bare Ru(0001) versus amorphous Si3N4 with 4.3 F and 4.3 NH per nm², initial uptake of tricarbonyl(trimethylenemethane)ruthenium after the inhibitor aniline (100 Pa; a full layer wherever it stays), gas-phase precursor at a pressure of 10 Pa by transition-state theory on rev-vdW-DF2//r²SCAN+rVV10 (no better than guessing on published processes) (remark: this method missed its lab check on sticking probabilities; first steps on ideal surfaces, not a film's selectivity; one patch of a glass that a learned potential made; the limits are for a further step that takes 1 s or no time; the slab has a lower form; this approach missed its lab check on selectivity; uptake on Ru(0001) may be too high; uptake on fluorinated Si3N4 may be too low) → lower limit of log10 of the uptake rate on Ru(0001) over that on fluorinated Si3N4 (250 °C) 13.3, lower limit of log10 of the uptake rate on Ru(0001) over that on fluorinated Si3N4 (350 °C) 11.9, upper limit of log10 of the uptake rate on Ru(0001) over that on fluorinated Si3N4 (250 °C) 16.2, upper limit of log10 of the uptake rate on Ru(0001) over that on fluorinated Si3N4 (350 °C) 15.1